[CCSD(T)//PBE0-D3(BJ)] gas-phase reaction Hf(OMe)4(SMe2) → Hf(OMe)4 + Me2S (remark: not checked against measurements): bond dissociation enthalpy at 298 K = 39.8 kJ/mol
[RPBE//r²SCAN+rVV10] I-covered Al(110) at a coverage of 6.7 I atoms/nm², starting from the clean surface, removal of one surface atom as AlI3(g), 0.90 nm^2 surface supercell (remark: not checked against measurements; an upper bound): lowest removal energy found among the sites, with any ligands supplied by the surface = -0.17 eV
[CCSD(T)//PBE0-D3(BJ)] gas-phase reaction Ga(NEt2)3 → GaH(NEt2)2 + EtN=CHMe (remark: not checked against measurements): one-step activation enthalpy at 298 K = 167.4 kJ/mol
[r²SCAN+rVV10] polar orthorhombic (Pca21) Hf0.5Zr0.5O2 with Gd on 6.25% of the cation sites and Ta on 6.25% of the cation sites, stress-free, one quasi-random Hf14Zr14Gd2Ta2O64 cell, uniform polarization reversal through the tetragonal structure (remark: not checked against measurements; probably an upper bound): switching barrier Eb = 50.3 meV per formula unit